Formula; Space group; System; Method; Result
Sc2SbS; R-3m; -; r²SCAN; "density of states within about 0.2 eV of the Fermi level 0.458 states/eV per atom; mean Fermi velocity 4.806 10⁵ m/s"
Ca2Pd2Bi; P4/mbm; -; GGA-PBEsol; "density of states within about 0.2 eV of the Fermi level 0.429 states/eV per atom; shear modulus (Hill average) 24.85 GPa; Young's modulus (Hill average) 66.04 GPa; elastic constant C11 96.46 GPa; elastic constant C12 51.76 GPa; elastic constant C13 53.31 GPa"
Y3NbRu4; P4/mmm; (110) surface, 6.9 Å film; HISS; density of states within about 0.2 eV of the Fermi level 0.624 states/eV per atom
Sc5Sb4Te (001); I4/m; 11.6 Å thick layer; r²SCAN; density of states within about 0.2 eV of the Fermi level 0.241 states/eV per atom